First-principles data

r²SCAN predicts that rhombohedral Al₃CoO₆ in R3 (NM calculation) has an E_f of -2.80 eV per atom.
r²SCAN predicts that tetragonal AlCa₇ in P4/mmm has an E_f of -0.05 eV per atom.
r²SCAN gives Zn3BeAl8O16 in I-42d an E_f of -2.97 eV per atom.
vdW-DF-cx gives InAsS3 in Cmc21 an E_f of -0.38 eV per atom.
r²SCAN+U gives Gd15MgTi15SiO48 in P1 an E_f of -3.50 eV per atom.
HSEsol gives Pt7IrO15F in R3 an E_f of -0.55 eV per atom.
optB86b-vdW predicts that Tl2SrTe2 in P-3m1 has an E_f of -0.84 eV per atom.
r²SCAN+rVV10 gives rhombohedral VSb₂I₂ in R3̄m an E_f of -0.47 eV per atom.
r²SCAN predicts that monoclinic Co₃FeC₂ in Pm has an E_f of 0.25 eV per atom.
r²SCAN predicts that SnMn₃N antiperovskite has an E_f of -0.33 eV per atom.
r²SCAN gives tetragonal Ru₃O₃F₈ in P4/mcc an E_f of -1.62 eV per atom.
r²SCAN gives trigonal Zr₂SrCN₂ in P3̄m1 an E_f of -1.35 eV per atom.
r²SCAN gives orthorhombic Ti₅SiSb₃ in Cmcm an E_f of -0.50 eV per atom.
r²SCAN+rVV10 gives SbS2 in C2/m an E_f of -0.26 eV per atom.
r²SCAN predicts that orthorhombic Ti₃GeO₈ in C222 has an E_f of -2.92 eV per atom.
r²SCAN+rVV10 predicts that monoclinic MoWO₆ in P2₁/c has an E_f of -2.21 eV per atom.